## amorphous In-Ga-Zn oxide (In:Ga:Zn = 10:1:1), In atom (neighbours O at 2.13, 2.15, 2.18, 2.36 and 2.41 Å; H at 1.84 Å; nearest metal In at 3.00 Å; 1.84 Å from the defect) at an O vacancy holding one H (charge -1; as H on metal; the missing O was bonded to 3 In; nearest metals In at 1.8 Å, In at 2.2 Å, In at 2.2 Å, In at 2.9 Å and In at 3.6 Å)
r2SCAN ΔSCF results
remark: not checked against measurements; a learned potential made the glass; it may ionize in a larger cell; metals trap two of the electrons, and in HSE06 such forms are almost never as stable as charge +1; without the cell's charged background, about 0.2 eV higher per unit of positive charge
In 3d core-level shift (CLS) from the mean In binding energy in the pristine film: 0.07 eV

## a-InZnO (In:Zn = 2:1), In atom (neighbours O at 2.05, 2.16, 2.16, 2.19 and 2.25 Å; nearest metal In at 3.02 Å; 2.42 Å from the defect) at an O vacancy (charge +2; the missing O was bonded to 2 In and 2 Zn; nearest metals Zn at 2.0 Å, In at 2.2 Å, Zn at 2.3 Å, In at 2.4 Å and In at 3.6 Å)
HSE06 ΔSCF on r2SCAN geometries results
remark: not checked against measurements; a learned potential made the glass; includes a lasting rearrangement of the glass; without the cell's charged background, about 0.2 eV higher per unit of positive charge
In 3d core-level shift (CLS) from the mean In binding energy in the pristine film: 0.45 eV

## amorphous In-Ga-Zn-O (In:Ga:Zn = 1:1:2), In atom (with a share of the trapped electrons; neighbours O at 2.13, 2.18, 2.31, 2.39 and 2.46 Å; nearest metal Zn at 2.77 Å; 3.63 Å from the defect) at interstitial H (charge -1; as a hydroxyl; nearest metals Zn at 2.4 Å, Zn at 2.4 Å, Zn at 2.5 Å, Zn at 2.8 Å and In at 2.9 Å)
LAK ΔSCF on r2SCAN geometries results
remark: not checked against measurements; a learned potential made the glass; it may ionize in a larger cell; metals trap two of the electrons, and in HSE06 such forms are almost never as stable as charge +1; includes a lasting rearrangement of the glass; without the cell's charged background, about 0.2 eV higher per unit of positive charge
In 3d core-level shift (CLS) from the mean In binding energy in the pristine film: -1.02 eV

## amorphous In-Ga-Zn-O (In:Ga:Zn = 2:1:3), In atom (neighbours O at 2.07, 2.11, 2.12, 2.22 and 2.52 Å; nearest metal Zn at 3.02 Å; 3.57 Å from the defect) at an O vacancy (charge +2; the missing O was bonded to 3 In and 1 Zn; nearest metals In at 2.1 Å, In at 2.4 Å, In at 2.7 Å, Zn at 2.8 Å and Zn at 3.4 Å)
r2SCAN ΔSCF results
remark: not checked against measurements; a learned potential made the glass; includes a lasting rearrangement of the glass; without the cell's charged background, about 0.2 eV higher per unit of positive charge
In 3d core-level shift (CLS) from the mean In binding energy in the pristine film: 0.42 eV

## a-InGaO (In:Ga = 1:2), In atom (neighbours O at 2.09, 2.11, 2.16, 2.20, 2.22 and 2.26 Å; nearest metal Ga at 3.07 Å), quenched structure 6, no defects
HSE06 ΔSCF on r2SCAN geometries results
remark: not checked against measurements; a learned potential made the glass
In 3d core-level shift (CLS) from the mean In binding energy in the pristine film: -0.04 eV

## In2O3 (amorphous), In atom (neighbours O at 2.13, 2.13, 2.18, 2.26, 2.32 and 2.32 Å; nearest metal In at 3.17 Å; 3.32 Å from the defect) at an O vacancy (charge +2; the missing O was bonded to 4 In; nearest metals In at 2.1 Å, In at 2.3 Å, In at 2.6 Å, In at 2.7 Å and In at 3.3 Å)
r2SCAN ΔSCF results
remark: not checked against measurements; a learned potential made the glass; without the cell's charged background, about 0.2 eV higher per unit of positive charge
In 3d core-level shift (CLS) from the mean In binding energy in the pristine film: 0.39 eV

## a-InZnO (In:Zn = 5:1), nearest metal to an H on metal at an O vacancy holding one H (charge +1)
r2SCAN ΔSCF results
remark: not checked against measurements; a learned potential made the glass; without the cell's charged background, about 0.2 eV higher per unit of positive charge; some sites include a lasting rearrangement of the glass
average In 3d chemical shift at 14 indium sites from the mean indium binding energy in the defect-free film: 0.25 eV
minimum In 3d core-level binding-energy shift over 14 In sites (relative to the In mean in the defect-free film): -0.24 eV
In 3d BE shift vs. the defect-free film's In mean (highest of 14 sites occupied by In): 0.45 eV
ΔEB(In 3d) averaged over the 7 sites with a first coordination shell of 4 O and 1 H, measured from the mean In value in the film without defects: 0.35 eV
ΔEB(In 3d) averaged over the 6 sites with a first coordination shell of 5 O and 1 H, measured from the mean In value in the film without defects: 0.10 eV
average Zn 2p chemical shift at 7 zinc sites from the mean zinc binding energy in the defect-free film: 0.44 eV

## amorphous In-Ga-Zn-O (In:Ga:Zn = 5:1:3), In atom (with a share of the trapped electrons; neighbours O at 2.20, 2.22, 2.23 and 2.25 Å; nearest metal In at 2.91 Å; 1.82 Å from the defect) at an O vacancy with one H 2.5 Å away (charge -1; as H on metal; the missing O was bonded to 2 In, 1 Ga and 1 Zn; the metals nearest to the vacant site are In at 1.8 Å, In at 1.9 Å, In at 2.7 Å, In at 3.3 Å and Ga at 3.6 Å)
HSE06 ΔSCF on r2SCAN geometries results
remark: not checked against measurements; a learned potential made the glass; it may ionize in a larger cell; metals trap two of the electrons, and in HSE06 such forms are almost never as stable as charge +1; without the cell's charged background, about 0.2 eV higher per unit of positive charge
In 3d core-level shift (CLS) from the mean In binding energy in the pristine film: -0.36 eV

## amorphous HfO2 on amorphous InGaZnO4, In atom (bonded to 5 O at 2.03 to 2.26 Å; 3.2 Å from the defect's centre; 0.2 Å into the amorphous InGaZnO4 from the interface) at an O vacancy (charge +2; 1.9 Å into the amorphous HfO2 from the interface) in a stack
r2SCAN ΔSCF on HSE06 geometries results
remark: atoms' shifts narrowly missed their lab check; one small model of the interface; includes a wider rearrangement of the stack; atoms move off their sites; the defect has rebonded away from its first site
In 3d BE shift (reference: mean peak position inside the amorphous InGaZnO4, defect absent): 0.31 eV

## amorphous In-Ga-Zn-O (In:Ga:Zn = 1:4:1), In atom (with a share of the trapped electrons; neighbours O at 2.16, 2.20 and 2.28 Å; nearest metal Ga at 2.83 Å; 2.54 Å from the defect) at interstitial H (charge -1; as a hydroxyl; nearest metals Ga at 2.4 Å, Ga at 2.5 Å, In at 2.5 Å, Ga at 3.3 Å and Ga at 3.5 Å)
LAK ΔSCF on r2SCAN geometries results
remark: not checked against measurements; a learned potential made the glass; the structure isn't a minimum in HSE06; metals trap two of the electrons, and in HSE06 such forms are almost never as stable as charge +1; includes a lasting rearrangement of the glass; without the cell's charged background, about 0.2 eV higher per unit of positive charge
In 3d core-level shift (CLS) from the mean In binding energy in the pristine film: -0.63 eV

## a-InGaO (In:Ga = 2:1), In atom (with a share of the trapped electrons; neighbours O at 2.22, 2.26, 2.28 and 2.49 Å; nearest metal Ga at 2.80 Å; 2.67 Å from the defect) at interstitial H (charge -1; as a hydroxyl; nearest metals Ga at 2.5 Å, In at 2.7 Å, In at 2.8 Å, In at 3.0 Å and In at 3.1 Å)
LAK ΔSCF on r2SCAN geometries results
remark: not checked against measurements; a learned potential made the glass; it may ionize in a larger cell; metals trap two of the electrons, and in HSE06 such forms are almost never as stable as charge +1; includes a lasting rearrangement of the glass; without the cell's charged background, about 0.2 eV higher per unit of positive charge
In 3d core-level shift (CLS) from the mean In binding energy in the pristine film: -0.05 eV

## amorphous In-Ga-Zn oxide (In:Ga:Zn = 2:1:2), In atom (neighbours O at 2.15, 2.18, 2.19, 2.20, 2.22 and 2.41 Å; nearest metal In at 3.09 Å), defect-free, quenched sample 7
HSE06 ΔSCF on r2SCAN geometries results
remark: not checked against measurements; a learned potential made the glass
In 3d core-level shift (CLS) from the mean In binding energy in the pristine film: 0.32 eV

## beta-gallium(III) oxide, indium on the gallium site complexed with lithium on the gallium site (In(Ga)–Li(Ga)), charge -2, on the Ga site with 6 O at 1.94 to 2.07 Å, atom: In with 6 O at 2.10 to 2.22 Å, part of the defect
HSE06 ΔSCF on r2SCAN geometries results
remark: such values missed their lab check, which had only other elements
In 3d binding energy minus that of indium substituting for gallium in charge state 0: -0.93 eV

## cubic indium(III) phosphide [F-43m], bismuth on the indium site (Bi(In)), charge 0, atom: In with 4 P at 2.54 to 2.56 Å, 4.2 Å from the defect
HSE06 ΔSCF on r2SCAN geometries results
remark: such values missed their lab check, which had only other elements; one k-point can split like atoms by about 0.3 eV
change in indium 3d binding energy from its perfect-crystal value: -0.02 eV

## wurtzite GaN [P63mc], In on Ga's site next to Si on Ga's site, charge +1, atom: In with 4 N at 2.10 to 2.15 Å, part of the defect
HSE06 ΔSCF on r2SCAN geometries results
remark: such values missed their lab check, which had only other elements
In 3d binding energy minus that of indium substituting for gallium in charge state 0: 0.51 eV

## a-InGaO (In:Ga = 3:1), In atom (with a share of the trapped electrons; neighbours O at 2.13, 2.17, 2.18 and 2.25 Å; nearest metal In at 3.07 Å; 1.74 Å from the defect) at an O vacancy (charge 0; the missing O was bonded to 4 In; nearest metals In at 1.7 Å, In at 2.2 Å, In at 2.4 Å, In at 2.8 Å and In at 3.3 Å)
r2SCAN ΔSCF results
remark: not checked against measurements; a learned potential made the glass; it may ionize in a larger cell
In 3d core-level shift (CLS) from the mean In binding energy in the pristine film: -0.49 eV